DFT results

DFT-LDA predicts that the Ag-Zn compound AgZn₂ [P6₃/mmc, No. 194] (remark: doubtful) has a DOS near EF (about ±0.4 eV) of 0.210 states/eV per atom.
r²SCAN predicts that C_{B} in IrNi₂InB (iridium nickel indium boride) [P2/m, No. 10] (1/6 substitution) has a DOS near EF (about ±0.4 eV) of 0.464 states/eV per atom.